{"compound": "SrC4O4", "space_group": "I41/amd", "method": "DFT (PBEsol)", "m_e* [m0]": 2.81}
{"compound": "HfTi2O6", "space_group": "C2/m", "method": "DFT (r2SCAN)", "m_e* [m0]": 1.22}